DD-PBE0 on HSE06 geometries gives the silicon–magnesium complex (Si(Hf)–Mg(Hf)) in HfO4Zr (space group Pc) (polar orthorhombic, layer-by-layer Hf/Zr ordering on (001), defect charge -1, total spin 1/2, defect point group ≈ C1) (remark: this charge is never the stable one) a net spin on all the Hf atoms of -0.02 electrons, a net spin on all the Mg atoms of 0.00 electrons, a net spin on all the O atoms of 1.03 electrons, a net spin on all the Si atoms of 0.00 electrons and a net spin on all the Zr atoms of -0.01 electrons. DD-PBE0 on HSE06 geometries predicts that the scandium–nitrogen complex (Sc(Hf)–N(O)) in ferroelectric orthorhombic HfO2 (+1 charge state, spin-1/2, at the O site with 3 Hf neighbors at an average distance of 2.10 Å, near-C1 symmetry) (remark: the electron may be partly the host's own) has a net spin on all the Hf atoms of 0.01 electrons, a net spin on all the N atoms of 0.77 electrons, a net spin on all the O atoms of 0.22 electrons and a net spin on all the Sc atoms of 0.00 electrons.